orthorhombic Li₂PdH₃ in Immm, no. 71 was studied in r2SCAN, where its enthalpy of formation equals -0.40 eV/atom.
Within HSE06 with independent particles, at long wavelengths, hexagonal LuYO₃ in P6₃/mmc, no. 194 is found to have a Δn(ω→0) (IPA on HSE06 bands) of 0.051 and a zero-frequency refractive index n(0) from HSE06 bands in the IPA of 1.87.
RbPbF3 in R3c was studied in DD-r2SCANH with spin-orbit coupling, where its minimum direct energy gap less the fundamental gap with the dielectric-dependent hybrid DD-r²SCANH equals 0.06 eV.
Within r2SCAN+rVV10, hexagonal Ni₂SbAs in P6̄m2, no. 187 is found to have an average volume per atom of 15.5 A^3/atom.